DFT-PBE predicts that TaMoSi$_2$ (#166) has an average DOS within approximately ±0.2 eV of the Fermi level of 0.911 states/eV per atom and an average v$_F$ of 3.652 10⁵ m/s. DFT-r2SCAN gives Ba$_2$Ge$_3$ (#44) an average DOS within approximately ±0.2 eV of the Fermi level of 0.502 states/eV per atom. DFT-PBEsol gives GeSi3C3Sn (Cm) (+2.25% biaxial strain in the (001) plane) an average DOS within approximately ±0.2 eV of the Fermi level of 0.112 states/eV per atom, an energy difference ΔE with respect to the unstrained lattice of 11.25 meV/atom and an average in-plane stress (σ$_{xx}$ + σ$_{yy}$)/2 (tensile > 0) of 5.525 GPa. DFT (LDA) gives Na$_2$Ti$_2$Sb$_2$O (#139) an average DOS within approximately ±0.2 eV of the Fermi level of 0.578 states/eV per atom and a largest local spin magnetic moment μ$_{spin}$ of 0.000 μ_B. DFT-PBE predicts that CoGe (#166) has an average DOS within approximately ±0.2 eV of the Fermi level of 0.822 states/eV per atom, an average v$_F$ of 3.447 10⁵ m/s, a spin polarization near E$_F$ of -16.59 % and a largest local spin magnetic moment μ$_{spin}$ of 0.195 μ_B. rSCAN predicts that ordered Sn$_{0.5}$Ge$_{0.25}$Si$_{0.25}$ (#25) has an average DOS within approximately ±0.2 eV of the Fermi level of 0.036 states/eV per atom. DFT (LDA) gives SbTaAs2Cl2 (P3m1) (at 2 GPa) an average DOS within approximately ±0.2 eV of the Fermi level of 0.763 states/eV per atom. r2SCAN+rVV10 gives CdPbSn (Fmmm) an average DOS within approximately ±0.2 eV of the Fermi level of 0.415 states/eV per atom. vdW-DF predicts that SnMoSe$_4$ (#10) has an average DOS within approximately ±0.2 eV of the Fermi level of 0.550 states/eV per atom. DFT-PBE gives NiCu$_3$Al$_4$ (#47) (remark: doubtful: the k-mesh, or the interpolation on it, may be too coarse) an average DOS within approximately ±0.2 eV of the Fermi level of 0.205 states/eV per atom. DFT-r2SCAN predicts that cubic LaCoO$_3$ has an average DOS within approximately ±0.2 eV of the Fermi level of 0.829 states/eV per atom and a spin polarization near E$_F$ of -80.90 %. DFT-PBE predicts that orthorhombic AuTe₂Cl (Cmcm) (+1% axial strain along [100] at fixed cross-section) (remark: doubtful) has an average DOS within approximately ±0.2 eV of the Fermi level of 0.108 states/eV per atom. DFT-PBEsol predicts that BaRu$_2$P$_2$ (#139) (on the lattice of BaFe2P2) has an average DOS within approximately ±0.2 eV of the Fermi level of 0.425 states/eV per atom, a ħω_p (directional average) of 3.770 eV, a bare in-plane plasma frequency ω$_p$,ab of 4.334 eV, an unscreened plasma frequency along c of 2.249 eV, a direction-averaged resistivity scaling figure of merit (ρ$_{0λ}$) of 17.32 10⁻¹⁶ Ω m² and a basal-plane ρλ of 13.27 10⁻¹⁶ Ω m². DFT-PBE gives NaBi$_2$ (#227) (remark: doubtful) an average DOS within approximately ±0.2 eV of the Fermi level of 0.642 states/eV per atom. DFT-PBEsol gives Ag2SnSi (Pmn21) (on the lattice of Pt2SnSi) an average DOS within approximately ±0.2 eV of the Fermi level of 0.347 states/eV per atom. DFT-PBEsol predicts that TaNb3C3 (R3m) has an average DOS within approximately ±0.2 eV of the Fermi level of 0.361 states/eV per atom. DFT-PBE gives Ba2ZrRuO6 (P4/mmm) an average DOS within approximately ±0.2 eV of the Fermi level of 0.274 states/eV per atom and a spin polarization near E$_F$ of -44.65 %. DFT (LDA) gives CoNiCu$_2$ (#25) (+1.5% uniaxial strain along [001]) an average DOS within approximately ±0.2 eV of the Fermi level of 1.110 states/eV per atom, an average v$_F$ of 2.392 10⁵ m/s, a spin polarization near E$_F$ of -64.41 % and a largest local spin magnetic moment μ$_{spin}$ of 1.651 μ_B. LAK gives Ta$_2$MnFe (#123) an average DOS within approximately ±0.2 eV of the Fermi level of 0.520 states/eV per atom, a spin polarization near E$_F$ of 63.94 % and a largest local spin magnetic moment μ$_{spin}$ of 1.684 μ_B. DFT-r2SCAN predicts that ordered HgSe₀.₂₅S₀.₂₅Te₀.₅ (P4/mmm) has an average DOS within approximately ±0.2 eV of the Fermi level of 0.514 states/eV per atom. optB88-vdW predicts that NiCu2Al (P2/m) (+1.2% biaxial strain in the (010) plane) has an average DOS within approximately ±0.2 eV of the Fermi level of 0.435 states/eV per atom, an average v$_F$ of 5.450 10⁵ m/s, an energy difference ΔE with respect to the unstrained lattice of 2.310 meV/atom and an average in-plane stress (σ$_{xx}$ + σ$_{yy}$)/2 (tensile > 0) of 2.470 GPa. r2SCAN+rVV10 predicts that TaTe2 (R3m) has an average DOS within approximately ±0.2 eV of the Fermi level of 0.858 states/eV per atom and an average v$_F$ of 2.721 10⁵ m/s. DFT-PBEsol predicts that CoAgAlAs (#6) has an average DOS within approximately ±0.2 eV of the Fermi level of 0.579 states/eV per atom. LDA (VWN) gives Pd$_3$Bi$_2$S$_2$ (#166) (+3.6% shear strain between [0001] and [1-100]) an average DOS within approximately ±0.2 eV of the Fermi level of 0.452 states/eV per atom.